First-principles data

| Formula | Case | Functional | Remark | F 1s binding energy (referenced to the vacuum level of the adsorbate-free surface, calibrated to one measured line) [eV] |
|---|---|---|---|---|
| fluorinated monoclinic HfO2(-111), with 18.3 F per nm² | F atom (in a molecule with no bond to the surface; bonded to Cl; F-Cl 1.63 Å) of intact adsorbed ClF3, coverage 0.76 per nm² | HSE06 ΔSCF on r2SCAN+rVV10 geometries | its lab check passed, but had no case like this; the surface is metastable, as it has a lower form; partly dissociated, with a bond stretched by over 18%; a bond of the surface opens; less sure, as electrons probably drifted into a level that the hole pulls down | 694.15 |